DFT results

## Ba-Ag-Bi compound BaAgBi in P6<sub>3</sub>/mmc, neutral H in an interstitial position, vs. pure elements, 24 atoms/cell
r2SCAN meta-GGA results
formation energy E<sub>f</sub>: 0.58 eV

## SnGe7 in Amm2, neutral Sn-on-Ge antisite (site 5 of 5), 32-atom cell, Sn-rich
DFT (PBE) results
formation energy E<sub>f</sub>: 0.02 eV

## Cd3Zn2S4Se in Cm, neutral Zn vacancy (next to 3 S and 1 Se), 30-atom cell, from the pure elements
SevenNet-l3i5 (machine-learned potential) results
formation energy E<sub>f</sub>: 3.14 eV

## cadmium oxide (CdO) in Fm-3m, neutral Cd vacancy, supercell of 32 atoms, under oxygen-rich conditions
SevenNet-0 (machine-learned potential) results
formation energy E<sub>f</sub>: 0.51 eV